Computed values

crystal  space group  case  method  ionization potential [eV]
chalcopyrite ZnSiAs2  I-42d  (110) surface, ending in ZnSiAs2 over ZnSiAs2, from the bulk band edges  hybrid DFT (HSE06)  5.40